DFT results

We ran DFT-PBEsol on the (11-20) surface of CaTiO2Te (space group P3m1) (3.7 Å film) and found that its IP is 4.77 eV. We ran HSE06@PBE on an atomically thin sheet of SnGeSb4Te8 (space group C2/m) (number of layers: 1) and found that its IP is 4.86 eV. When Al4P3As (010) (space group Cm) (film thickness 5.9 Å) is calculated with DFT-PBE, the IP is 5.47 eV. When zinc-blende tin carbide (110) (7.2 Å film with H-terminated surfaces) is calculated with DFT (LDA), the IP is 4.73 eV. We ran DFT-PBEsol on a (110) film of InP (about 8 Å thick) and found that its IP is 5.23 eV. We ran HSE06@PBE on the (100) surface of Ge2Si5C (space group I-4) (13.2 Å film) and found that its IP is 5.13 eV. When an atomically thin sheet of 1T-tin diselenide (space group P-3m1) (number of layers: 1) is calculated with r²SCAN+rVV10, the IP is 6.29 eV. When a (11-20) slab of PbCaTe2 (thickness ≈ 9 Å, indexed as {110} in the underlying cubic cell, Se substituted for the outermost Te) is calculated with HSE06@PBE, the IP is 4.87 eV.